Formula  System  Method  Remark  Result
α-quartz SiO2(0001) with 9.7 geminal silanols per nm²  etch step (*O)2Si(OH)2 + HF(g) + HF(g) → (*O)SiF(OH)2 + *OH + HF(g) (HF breaking the Si-O back bond, with a second HF as the proton's relay), 1.44 nm² cell  r²SCAN+rVV10  the saddle covers only a later part of the step  Bader charge of the reacting O atom at the transition state -1.49 e; Bader charge of the reacting Si atom at the transition state 3.34 e
amorphous HfO2 with 6.7×10¹⁴ OH/cm²  reaction Hf(NMe2)4 → HfC8H24N4(H)* (in which the surface's O-H bond parts, with what it took from the surface in brackets; Hf(NMe2)4 = tetrakis(dimethylamido)hafnium) at a full inhibitor layer of ethanol (bound by EtOH + OH* → C2H5O* + H2O; 5.9 per nm²), less one molecule per cell,, 1.19 nm² cell  r²SCAN+rVV10  one patch of a glass that a learned potential made  Bader charge of the reacting O atom at the transition state -1.33 e; Bader charge of the reacting H atom at the transition state 0.56 e; Bader charge of the reacting N atom at the transition state -1.23 e
amorphous Al2O3 with 7.2 OH per nm²  reaction Mo(MeCp)(CO)2(NO) → Mo(MeCp)(CO)(NO)* + CO (Mo(MeCp)(CO)2(NO) = dicarbonyl(methylcyclopentadienyl)(nitrosyl)molybdenum) at a full inhibitor layer of acetylacetone (enol) (bound by Hacac + OH* → C5H7O2* + H2O; 3.6 per nm²), 1.11 nm² cell  r²SCAN+rVV10  a surface atom is drawn up, over an unknown barrier; an unconfirmed saddle; one patch of a glass that a learned potential made; the slab has a lower form  Bader charge of the reacting O atom at the transition state -1.38 e; Bader charge of the reacting Mo atom at the transition state 1.64 e; Bader charge of the reacting C atom at the transition state 1.02 e
bare Cu2O(111)  reaction HfCl4 → HfCl3* + Cl* (dissociative adsorption), 1.24 nm² cell  r²SCAN+rVV10  the reference surface relaxed to a lower form  Bader charge of the reacting O atom at the transition state -1.23 e; Bader charge of the reacting Cu atom at the transition state 0.56 e; Bader charge of the reacting Hf atom at the transition state 2.53 e; Bader charge of the reacting Cl atom at the transition state -0.60 e
hydroxylated m-ZrO2(-111), bridging OH coverage 4.5 nm⁻²  reaction O-H* + Ru(tmm)(CO)3 → O-Ru(CO)3(tmm·H)* (Ru(tmm)(CO)3 = tricarbonyl(trimethylenemethane)ruthenium) at a full inhibitor layer of butanethiol (bound by BuSH + OH* → C4H9S* + H2O; 3.0 per nm²), 1.33 nm² cell  r²SCAN+rVV10  -  Bader charge of the reacting O atom at the transition state -1.26 e; Bader charge of the reacting H atom at the transition state 0.26 e; Bader charge of the reacting Ru atom at the transition state 0.97 e; Bader charge of the reacting C atom at the transition state -0.25 e
β-Si3N4(0001) slab carrying 6.0 OH and 6.0 NH surface groups per nm²  reaction O-H* + HfCp2Me2 → O-Hf(C5H5)2Me* + CH4 (HfCp2Me2 = bis(cyclopentadienyl)dimethylhafnium), 1.50 nm² cell  r²SCAN+rVV10  the slab has a lower form  Bader charge of the reacting O atom at the transition state -1.53 e; Bader charge of the reacting H atom at the transition state 0.44 e; Bader charge of the reacting Hf atom at the transition state 2.17 e; Bader charge of the reacting C atom at the transition state -0.49 e